When the ordered Mg0.2Cd0.6Hg0.2Te(010) surface (Cm) (9.2 Å film) is calculated with hybrid DFT (HSE06), the valence band maximum below the vacuum level is 5.82 eV. When FeGe2 (P4_2/mnm) is calculated with optPBE-vdW, the average volume per atom is 17.1 Å³/atom. We ran rVV10 on a free-standing 2D crystal of Y2CBr2 (R-3m) (3 layers) and found that its electron effective mass is 0.35 mₑ. We ran DFT (r2SCAN) on the point defect O_S (site 2 of 3) in Sc6SeS5 (C2/m) (1 in 20) and found that its substitutional energy is -0.55 eV. When ordered In0.2Ga0.8P0.2Sb0.8 (R3m) is calculated with DFT (PBEsol), the lowest optical-branch frequency at the BZ center (negative for an imaginary mode) is 29.21 cm-1. We ran hybrid DFT (HSE06) on the ordered In0.8Ga0.2As(100) surface (I-4) (14.2 Å film) and found that its valence band maximum below the vacuum level is 4.91 eV. When Cd substituting for Al in AlSBr (C2/m) (1 in 12) is calculated with DFT (r2SCAN) (remark: doubtful: it includes the strain energy of another functional's geometry), the substitutional energy is 2.89 eV. We ran r2SCAN+D3(BJ) on LaBiO2IBr (Imm2) and found that its electron effective mass is 0.29 mₑ.